Computed values

[PBEsol] intermetallic Ir2SnPb (Amm2): mean density of states in a window of roughly ±0.4 eV centred on EF = 0.479 states/eV per atom, mixing energy relative to IrSn and IrPb in the P63/mmc structure = 4.990 meV per atom